Compound & Space group & System & Method & Result \\
\hline
LaCu$_7$O$_{12}$ & #204 & substitutional Pt impurity at the Cu site ($\mathrm{Pt_{Cu}}$) (6-fold site), 1 out of 14 & MACE-MPA-0 (machine-learned potential) & substitution energy -0.53 eV \\
Co2Ge & P4/nmm & (001) surface, 11.7 Å film & rev-vdW-DF2 & magnetic moment 0.67 μB/atom \\
Sr$_5$PbTe$_6$ & #162 & - & SevenNet-l3i5 (machine-learned potential) & bulk modulus 30 GPa \\
NbW$_2$Mo(010) surface & #71 & 9.0 Å thin film & r2SCAN meta-GGA & surface energy 3.13 J/m2 \\
Ag$_2$CuSnTe$_4$(100) surface & #121 & 6.1 Å thin film & HISS & calculated band gap 0.00 eV \\
ilmenite-type zinc metasilicate & #148 & - & DFT-LDA & calculated widest gap near the Fermi level 3.955 eV; calculated gap between filled and empty levels 3.955 eV \\
Ag$_5$Cu & #123 & neutral Ag-site vacancy ($\mathrm{V_{Ag}}$) (site 3 of 3), 24-atom supercell & DFT (PBEsol) & density of states within about 0.4 eV of the Fermi level 0.282 states/eV per atom \\
HgZn$_4$S$_4$Se & #160 & substitutional Ga impurity at the Hg site ($\mathrm{Ga_{Hg}}$), 1 out of 4 & HSE06 hybrid DFT & calculated gap between filled and empty levels 0.000 eV \\
TaNb2AlB8 & P6/mmm & Ti substituting for Ta, 1 in 4 & AM05 & density of states within about 0.4 eV of the Fermi level 0.249 states/eV per atom \\
Nb$_6$Mo$_5$Ge & #12 & neutral Ge antisite on the Mo site ($\mathrm{Ge_{Mo}}$) (site 2 of 3), 24-atom supercell & r2SCAN meta-GGA & mean outward shift of the defect site's first shell of neighbours 0.050 Å; largest shift of a host atom 0.092 Å \\
ScRhAu$_2$(100) surface & #119 & 4.0 Å thin film & SG4 & work function 4.20 eV \\
Ba$_2$PdSe & #166 & - & SevenNet-l3i5 (machine-learned potential) & shear modulus (Hill average) 14.79 GPa; Young's modulus (Hill average) 37.80 GPa; elastic constant C11 49.01 GPa; elastic constant C12 17.13 GPa; elastic constant C13 20.24 GPa; elastic constant C33 42.59 GPa \\